First-principles data

Compound, Symmetry, System, Method, Remark, Result, measured
LiCuAl2Se4, I-42m, -, OFR2, -, computed band gap 1.59 eV, -
TaRhCu2, I4/mmm, -, PET-MAD-S 1.6 (machine-learned potential), -, volume 13.6 Å³ per atom, -
alpha-Sr2CrO4, I4/mmm, -, PBEsol+SOC, -, "density of states within about 0.2 eV of the Fermi level 0.385 states/eV per atom; largest spin moment on one atom 1.768 μB; largest orbital moment on one atom, in size 0.031 μB", -
ScZr3, Pmm2, in the YZr3 lattice, DFT (r2SCAN), -, electron-phonon coupling constant λ 0.438; electrons' mean free path at 300 K 3.596 nm, -
RbAlO2, I-42d, -, MACE-MPA-0 (machine-learned potential), -, shear modulus (Hill average) 30.08 GPa; Young's modulus (Hill average) 78.86 GPa; elastic constant C11 147.8 GPa; elastic constant C12 17.34 GPa; elastic constant C13 54.29 GPa; elastic constant C33 84.13 GPa, -
CsAgC2, P42/mmc, -, DFT (r2SCAN), -, mean electronic relative permittivity 3.118; long-wavelength refractive index (mean over directions) 1.766; birefringence (extraordinary less ordinary index) -0.195, -
Hf2GeSb3, P-4m2, -, r2SCAN+SOC, -, density of states within about 0.2 eV of the Fermi level 0.307 states/eV per atom, -
Au2In2BiSb, R3m, -, DFT-PBEsol, without LO-TO splitting, highest zone-center phonon 127 cm⁻¹, -
In3GaNAs3, R3m, -, MACE-MPA-0 (machine-learned potential), without LO-TO splitting, highest zone-center phonon 516 cm⁻¹, -
K5AuO2S, P4/mmm, -, DFT-PBEsol, without LO-TO splitting, highest zone-center phonon 612 cm⁻¹, -
PtAg5, Cmmm, -, DFT-PBEsol, -, lowest optical phonon at the zone centre (negative if imaginary) 98.64 cm⁻¹, -
Ti6Cd2Cu, Fmmm, -, DFT-PBEsol, -, density of states within about 0.4 eV of the Fermi level 0.869 states/eV per atom; shear modulus (Hill average) 41.17 GPa; Young's modulus (Hill average) 109.7 GPa; highest zone-centre vibration of the computed cell 280.8 cm⁻¹; Poisson's ratio (Hill average) 0.332; longitudinal speed of sound in a polycrystal 5.066 km/s, -
AuSnBi, F-43m, -, PET-OMAD-S (machine-learned potential), -, lowest optical phonon at the zone centre (negative if imaginary) 83.32 cm⁻¹, -
Ba2Zn4Bi3P, C222, -, SOGGA, doubtful, density of states within about 0.2 eV of the Fermi level 0.232 states/eV per atom, -
Ag3Sb, Pmmn, -, DFT-PBEsol, without LO-TO splitting, highest zone-center phonon 147 cm⁻¹, -
Al2PSb, Pmc21, -, hybrid DFT (HSE06), -, volume 24.6 Å³ per atom, -
IrB4, R-3m, -, TM, -, density of states within about 0.2 eV of the Fermi level 0.421 states/eV per atom, -
Cd4S3Te, Cm, -0.5% uniaxial strain along [100], N12, -, volume 27.0 Å³ per atom, -
Mg4LaGa3, P4/mmm, -, DFT (LDA), -, density of states within about 0.2 eV of the Fermi level 0.367 states/eV per atom, -
Hf3GeO8, Pmmm, -, r2SCANh, -, computed smallest direct gap 3.076 eV, -
Sn4ZnTe5, I4, -, hybrid DFT (HSE06), -, volume 31.0 Å³ per atom, -
CuSc2O, R3m, "+3% biaxial strain in (0001), no Poisson relaxation", DFT-PBEsol, -, lowest optical phonon at the zone centre (negative if imaginary) 131.8 cm⁻¹, -
B2 FeV, -, ε_biax = -2% in the (001) plane, r2SCAN+SOC, doubtful, "density of states within about 0.2 eV of the Fermi level 0.896 states/eV per atom; largest spin moment on one atom 2.277 μB; largest orbital moment on one atom, in size 0.038 μB", "unstrained FeV (Pm-3m): ordered moment = 0.9 μB (for Fe, ordered alloy, sublattice average, slight atomic disorder, neutron diffraction)"
wurtzite ZnS, P63mc, +1.5% shear strain between [0001] and [1-100], SG4, -, static dielectric constant 8.8, "unstrained ZnS (β, F-43m): static permittivity = 8.3"